Simulation summary

[rev-vdW-DF2] CF_ads on iridium (100): net Bader charge on the adsorbate = -0.45 e, work function change on adsorption (one adsorbate per 1.19 nm²) = 0.08 eV, highest harmonic wavenumber of the adsorbate = 1030 cm-1
[r²SCAN+rVV10] SiH2(NHtBu)2 adsorbed on W(110), with half a layer of O in threefold hollows (2×1), coverage 0.59 per nm², intact (remark: at best metastable, as a reacted form is lower in r2SCAN+rVV10): net Bader charge on the adsorbate = 0.17 e, work function change on adsorption = -0.95 eV
[rev-vdW-DF2] Co(cyclo[C(CHCH3)CHCHCHCH]) adsorbed on Co/Si-terminated CoSi2(110) (remark: the surface itself rearranges): net Bader charge on the adsorbate = -1.42 e, work function change on adsorption (one adsorbate per 1.21 nm²) = -0.82 eV, highest harmonic wavenumber of the adsorbate = 3092 cm-1
[rev-vdW-DF2] SiH4 on the PF3-modified Mo3Si(110) slab (silicon termination, initial PF3 surface density 3.7 per nm²), 1.35 nm² cell (remark: the layer rearranges into a higher form than its reference, and a lower one may exist): net Bader charge on the adsorbate = -0.26 e, work function change on adsorption = -0.13 eV, highest harmonic wavenumber of the adsorbate = 2148 cm-1
[rev-vdW-DF2] CH3CH2CH on Al/Cu-terminated η2-CuAl(001) (axis setting b < c < a): net Bader charge on the adsorbate = -1.30 e, work function change on adsorption (one adsorbate per 1.23 nm²) = 0.08 eV, highest harmonic wavenumber of the adsorbate = 2997 cm-1
[r²SCAN+rVV10] BF3 adsorbed on bare GaN(10-10), coverage 1.01 per nm², intact (remark: partly dissociated, with a bond stretched by over 18%): net Bader charge on the adsorbate = -0.09 e, vacuum level shift on adsorption = 0.85 eV
[rev-vdW-DF2] TaCp adsorbed on Si-terminated TaSi2(10-12) precovered with 15.7 Si per nm², 1.53 nm² cell (remark: the layer has a lower arrangement that the search missed; the layer is metastable): net Bader charge on the adsorbate = 0.81 e, work function change on adsorption = -0.39 eV, highest harmonic wavenumber of the adsorbate = 3150 cm-1
[rev-vdW-DF2] Rh(CO) adsorbed on Al/Rh-terminated RhAl(110) precovered with 4.9 AlCl per nm², 1.01 nm² cell: net Bader charge on the adsorbate = -2.16 e, work function change on adsorption = 0.59 eV, highest harmonic wavenumber of the adsorbate = 2029 cm-1
[rev-vdW-DF2] Al(C2H5)2 adsorbed on Al-terminated Ni2Al3(10-11): net Bader charge on the adsorbate = -0.39 e, work function change on adsorption (one adsorbate per 1.21 nm²) = -0.12 eV, highest harmonic wavenumber of the adsorbate = 2999 cm-1
[rev-vdW-DF2] SiHI2 on Co/Si-terminated CoSi(100) in the presence of preadsorbed chlorine (8.5 × 10¹⁴ atoms/cm²), 1.17 nm² cell (remark: the surface itself rearranges; the layer rearranges into a higher form than its reference, and a lower one may exist): net Bader charge on the adsorbate = 0.19 e, work function change on adsorption = 0.05 eV, highest harmonic wavenumber of the adsorbate = 2246 cm-1
[r²SCAN+rVV10] MoO2Cl2 adsorbed on bare monoclinic ZrO2(001), coverage 0.93 per nm², intact (remark: partly dissociated, with a bond stretched by over 18%; the surface is metastable, as it has a lower form; at best metastable, as a reacted form is lower in r2SCAN+rVV10; a bond of the surface opens): net Bader charge on the adsorbate = -0.42 e, vacuum level shift on adsorption = 0.81 eV
[r²SCAN+rVV10] Ag(111) with adsorbed MoO2Cl2 and no other surface species or termination layer, coverage 0.87 per nm², intact: net Bader charge on the adsorbate = -0.69 e, work function change on adsorption = 0.79 eV
[rev-vdW-DF2] H2O/CoAl(110) adsorption system (Al/Co-terminated, 6.6 AlCl/nm² preadsorbed), 0.91 nm² cell (remark: an adsorbed state may be short-lived): net Bader charge on the adsorbate = -0.01 e, work function change on adsorption = -0.13 eV, highest harmonic wavenumber of the adsorbate = 3594 cm-1
[rev-vdW-DF2] CO adsorbed on Ru/Si-terminated CsCl-type RuSi(110) precovered with 14.4 Si per nm², 0.97 nm² cell (remark: an adsorbed state may be short-lived): net Bader charge on the adsorbate = -1.16 e, work function change on adsorption = 0.46 eV, highest harmonic wavenumber of the adsorbate = 1636 cm-1
[rev-vdW-DF2] atomic Al adsorbed on Al/Cu-terminated θ-CuAl2(101): net Bader charge on the adsorbate = 0.23 e, work function change on adsorption (one adsorbate per 1.41 nm²) = -0.10 eV, highest harmonic wavenumber of the adsorbate = 235 cm-1
[rev-vdW-DF2] Rh(CH3)(PF3)2_ads on rhodium (100) (remark: a bond is so stretched that an adsorbate may be little more than its pieces): net Bader charge on the adsorbate = -0.17 e, work function change on adsorption (one adsorbate per 1.82 nm²) = 0.05 eV, highest harmonic wavenumber of the adsorbate = 2995 cm-1
[rev-vdW-DF2] HCOOH adsorbed on Mo(321) precovered with 2.7 CH2CHCH2 per nm², 1.11 nm² cell: net Bader charge on the adsorbate = -1.05 e, work function change on adsorption = 0.05 eV, highest harmonic wavenumber of the adsorbate = 3175 cm-1
[rev-vdW-DF2] SiHCl2 on Si-terminated tetragonal WSi2(112) with 9.6 CO nm⁻² preadsorbed, 1.24 nm² cell (remark: the surface itself rearranges; the layer rearranges into a lower form than its reference; the layer has a lower arrangement that the search missed; the search may have missed a lower arrangement of the layer; may include a further rebuilding of the surface; the layer is metastable): net Bader charge on the adsorbate = 0.09 e, work function change on adsorption = 0.06 eV, highest harmonic wavenumber of the adsorbate = 2229 cm-1
[rev-vdW-DF2] Si/Ti-terminated Ti5Si3(0001) with adsorbed SiF2N(CH3)2 (remark: the program warned about an electronic state): net Bader charge on the adsorbate = -0.75 e, work function change on adsorption (one adsorbate per 1.44 nm²) = -0.21 eV, highest harmonic wavenumber of the adsorbate = 3027 cm-1
[rev-vdW-DF2] SiHI2 adsorbate on the Si termination of TiSi2(111) (C54 structure) with an existing fluorine adlayer of 15.4 atoms nm⁻², 1.36 nm² cell (remark: the surface itself rearranges; the layer rearranges into a lower form than its reference; the layer has a lower arrangement that the search missed; may include a further rebuilding of the surface): net Bader charge on the adsorbate = 0.14 e, work function change on adsorption = -0.33 eV, highest harmonic wavenumber of the adsorbate = 2170 cm-1
[rev-vdW-DF2] Ni(CH2CHCH) on δ-Ni2Si(100) in the b < a < c setting, Ni-terminated, precovered with SiCl (8.6 nm⁻²), 1.05 nm² cell (remark: the layer rearranges into a higher form than its reference, and a lower one may exist; the layer has a lower arrangement that the search missed): net Bader charge on the adsorbate = -0.98 e, work function change on adsorption = -0.04 eV, highest harmonic wavenumber of the adsorbate = 3167 cm-1
[rev-vdW-DF2] Ni(CH2CHCH2)Cp adsorbed on Ni/Si-terminated NiSi(111) precovered with 3.5 CH3 per nm², 1.16 nm² cell: net Bader charge on the adsorbate = -0.70 e, work function change on adsorption = -0.44 eV, highest harmonic wavenumber of the adsorbate = 3152 cm-1
[rev-vdW-DF2] Al(CH3CH(CH2)CH3)I adsorbed on Al-terminated D023-ZrAl3(110): net Bader charge on the adsorbate = -0.56 e, work function change on adsorption (one adsorbate per 1.47 nm²) = 0.02 eV, highest harmonic wavenumber of the adsorbate = 2999 cm-1
[r²SCAN+rVV10] ZrCl4 on fluorinated α-Al2O3(1-102) (8.2 terminal and 8.2 bridging F per nm²), coverage 0.82 per nm², intact (remark: partly dissociated, with a bond stretched by over 18%; the surface is metastable, as it has a lower form; a bond of the surface opens): net Bader charge on the adsorbate = 0.06 e, vacuum level shift on adsorption = -1.11 eV